Calculated properties

compound & space group & case & method & remark & result \\
\hline
a-InGaZnO$_{4}$ & - & Ga atom (bonded to 4 O; 3.49 Å from the defect) at an O vacancy (charge +2; the missing O was bonded to 1 In, 1 Ga and 2 Zn; nearest metals Zn at 2.2 Å, Zn at 2.4 Å, Ga at 2.5 Å, In at 2.6 Å and Ga at 3.5 Å) & LAK on r²SCAN geometries & such values missed their lab check; a learned potential made the glass & quadrupole interaction constant C_Q of the ⁷¹Ga nucleus -16.1 MHz \\
Si on C's site near the interface of nitrided SiO2 on the polar faces of 4H-SiC & - & 3.8 Å into the 4H-SiC from interface 1, the Si face, (0001), of 4H-SiC against nitrided SiO2, at a site bonded to 4 Si & HSE06 hybrid DFT & one site in one model & net spin polarization N↑ − N↓ in charge state +2 0.00 Bohr magnetons; shortest bond distance from the Si atom, to a neighboring Si, charge state +2 2.188 angstrom; atomic charge of Si in the intrinsic atomic orbital basis, charge state +2 0.00 e \\
SiCl$_{4}$ on Ni/Si-terminated NiSi(111) + 1.9 Me-amd/nm² precoverage & - & 1.54 nm² cell, Me-amd: N,N'-dimethylacetamidinate & optB88-vdW//rev-vdW-DF2 & the same calculation in rev-vdW-DF2 missed its lab check on clean surfaces; the search may have missed a lower arrangement of the layer & adsorption energy E$_{ads}$ (negative = bound) -0.72 eV \\
gas-phase dissociation Y(OEt)3 → Y(OEt)2 + OEt & - & - & PBE0-D3(BJ)//ωB97X-D3(BJ) & not checked against measurements; a structure keeps a stray imaginary mode & D_0 4.44 eV \\
oxygen interstitial near the heterointerface of an amorphous ZrO$_{2}$ film on amorphous Al$_{2}$O$_{3}$ & - & amorphous ZrO$_{2}$ layer, 5.3 Å away from interface 1, bonded to 3 zirconium atom(s) when the charge is +2 and 3 when it is -2 & HSE06 hybrid DFT & one site in one model; shallow levels aren't counted; the defect moves or rebonds away from this site; its depth differs with its charge & thermodynamically stable charge state with E$_{F}$ at the valence band maximum of amorphous ZrO$_{2}$ 2 e; stable charge state at the CBM of amorphous ZrO$_{2}$ -2 e \\
grain boundary diffusion of Mg along the Σ5 (310)[001] symmetric tilt grain boundary in fcc Rh & - & - & GGA-PBEsol & the same calculation in r2SCAN missed its lab check & ΔE for moving the solute from its most stable bulk Rh site to the segregation site (negative = downhill) -0.58 eV \\
Si(110):H with one H on every atop site & - & band of the antisymmetric deformation of CH3 bonded to Si (6 modes per cell) at the reacting site after the step Si-H* + SiMe3(NMe2) → Si-SiMe3* + HNMe2, cell area 1.3 nm² & rev-vdW-DF2 & not checked against measurements; the product may have lower forms & integrated IR absorption intensity per cell, polarised along the surface normal 3.8 km/mol \\
Al(C$_{2}$H$_{5}$)$_{2}$Cl(ads) → Al(C$_{2}$H$_{5}$)$_{2}$(ads) + Cl(ads) on Al-terminated D023-ZrAl$_{3}$(110) & - & - & r²SCAN+rVV10//rev-vdW-DF2 & the same calculation in rev-vdW-DF2 missed its lab check; a reactant or product has no intact minimum & E$_{a}$ from the adsorbed reactant 0.15 eV; transition-state energy relative to the gas-phase reactant -1.61 eV \\
IrSi & Pnma & Cu migration by the vacancy mechanism, on Si's site, paired with a vacancy of Si, axes b < a < c, rich limits set by the pure elements or spontaneous vacancies, ignoring other compounds & PBEsol on r²SCAN geometries & the same calculation in r2SCAN missed its lab check; diffusion in real samples may be far faster & activation energy for diffusion including vacancy formation in the iridium-rich limit 2.71 eV; activation energy for diffusion including vacancy formation in the silicon-rich limit 4.17 eV \\
gaseous TeBr(NH2) & - & name: amidobromotellurium & G0W0@ωB97X-D3(BJ)//ωB97X-D3(BJ) & not checked against measurements & binding energy of occupied level 8, counted from the highest, with levels of like energy grouped 19.6 eV; binding energy of occupied level 9, counted from the highest, with levels of like energy grouped 24.0 eV; binding energy of occupied level 10, counted from the highest, with levels of like energy grouped 27.4 eV \\
unmodified ZrO$_{2}$(-111) in the monoclinic phase & - & ordered monolayer of the carboxylic acid C12H25NO2 (R-COOH → RCOO* + H*, R = 11-aminoundecyl, H* on a surface anion), 4.51 molecules/nm², 2 per cell & rev-vdW-DF2 & - & number of gauche dihedrals in the tail chains 0 per cell; avg. no. of bonds to substrate 1.5 per molecule; mean molecule–substrate oxygen–zirconium bond distance 2.22 angstrom \\
bare p(2×2) buckled-dimer (100) surface of germanium modified by adding 6.3 fluorine atoms per square nanometer & - & recoil ejection of GeF from the surface, COM kick to GeF along the outward normal, E$_{recoil}$ = 6.209 eV, 3 Ge-Ge bonds to slab, group's Ge at depth 1.64 Å from topmost atom, A$_{cell}$ = 1.28 nm², T = 0 K, one run & r²SCAN molecular dynamics & - & surface-normal KE of GeF at 15.37 fs 5.38 eV; surface-normal KE of GeF at 31.95 fs 3.74 eV; surface-normal KE of GeF at 50.79 fs 2.69 eV; surface-normal KE of GeF at 73.67 fs 2.21 eV; surface-normal KE of GeF at 96.55 fs 1.81 eV; surface-normal KE of GeF at 122.71 fs 1.40 eV \\
β-ZrF$_{4}$(100) with one ZrF$_{4}$ adunit & - & reaction Zr* + F* + Hdmae(g) → Zr(dmae)* + HF(g) (dmae = 2-dimethylaminoethoxide) at the added Zr atom (originally bonded to 6 F), 1.54 nm² surface cell & r²SCAN+rVV10 & not checked against measurements & ΔE of ligand uptake -1.13 eV \\
additional O atom in a-Ni$_{50}$Ta$_{50}$ & - & single cell, lowest-energy site, Ta neighbors at 2.05, 2.06, 2.06 and 2.07 Å, no ZPE & r2SCAN meta-GGA & not checked against measurements; a learned potential made the glass & solution energy per atom at the energetically most favourable site, relative to spin-triplet O$_{2}$(g) -3.90 eV \\
ZnTe & F-43m & Ge on Zn's site, net spin 0 μB at charge +2 and 1 μB at charge +1 & DD-r²SCAN & - & ε(2+/+) − E$_{v}$ 0.57 eV; E$_{c}$ − ε(2+/+) 1.92 eV \\
molybdenum hemicarbide & Pbcn, #60 & Cr on the Mo site (Cr$_{\mathrm{Mo}}$) & r2SCAN meta-GGA & - & Bader charge on Cr 0.92 e; Cr site moment, m(Cr) 2.14 Bohr magnetons; relaxation volume ΔV$_{rel}$ -2.4 Å^3; closest Cr-C contact 2.05 angstrom \\
gaseous Cu((CH3)3CNH)(acac) & - & acac: acetylacetonate & ωB97M-V//ωB97X-D3(BJ) & - & 2S + 1 of the lowest-energy spin state 2 \\
Ti(CH3)Cl3 adsorbed on Al-terminated Al3Ti(110) & - & - & RPBE//rev-vdW-DF2 & the same calculation in rev-vdW-DF2 missed its lab check & adsorption energy E$_{ads}$ (negative = bound) -0.92 eV; ΔE$_{f}$ [Ti(s), CH$_{4}$(g), HCl(g), H$_{2}$(g) reference] -3.74 eV \\
gas-phase dissociative ionization e⁻ + Cr(CO)5(CNMe) → Cr(CO)5⁺ + CNMe + 2 e⁻ & - & CNMe: methyl isocyanide & PBE0-D3(BJ)//ωB97X-D3(BJ) & the double hybrid and the other functionals disagree; a ground state's spin is unsure & thermodynamic threshold energy at 0 K 10.02 eV \\
cubic yttrium sesquioxide & Ia-3, #206 & N–vacancy pair moving on the O sublattice, path: the lowest for long-range travel, charge -1 & HSE06 hybrid DFT & not checked against measurements & E$_{mig}$ 2.21 eV \\
VN & P-6m2 & Rh on V's site & r2SCAN meta-GGA & not checked against measurements & solution energy of Rh relative to bulk Rh and bulk V 4.71 eV \\
2H-molybdenum(IV) selenide & - & Ba on the Mo site (Ba$_{\mathrm{Mo}}$) & r²SCAN+rVV10 with HSE06 band edges & - & zero-phonon line (ZPL) for hole capture at q = -2 0.88 eV; reorganization energy for hole capture by the q = -2 defect 0.03 eV; free-to-bound emission linewidth at room temperature (hole capture in charge state -2) 0.09 eV \\
chd adsorbed on Ir(111) precovered with 1.9 hfac per nm² & - & 1.61 nm² cell, chd: 1,3-cyclohexadiene, hfac: hexafluoroacetylacetonate & rev-vdW-DF2 & this method missed its lab check on clean surfaces; the clean surface's cell may differ in width & change in E$_{ads}$ with respect to the pristine surface (positive = less strongly bound) 0.03 eV \\
amorphous phase of In-Ga-Zn-O with 2:1:3 cation stoichiometry & - & Ga atom (bonded to 4 O; to 5 O without the defect; 3.48 Å from the defect) at an O vacancy holding one H (charge -1; as H on metal; the missing O was bonded to 3 In and 1 Zn; nearest metals In at 2.0 Å, In at 2.1 Å, Zn at 2.4 Å, Zn at 3.2 Å and Zn at 3.2 Å) & r2SCAN meta-GGA & such values missed their lab check; a learned potential made the glass; it may ionize in a larger cell; metals trap two of the electrons, and in HSE06 such forms are almost never as stable as charge +1; includes a lasting rearrangement of the glass & quadrupole interaction constant C_Q of the ⁷¹Ga nucleus 20.4 MHz; EFG tensor asymmetry 0.43 \\